1. SrTl, (110) film, ca. 8 Å thick, outermost strontium exchanged for barium: hybrid DFT (HSE06) WF 2.88 eV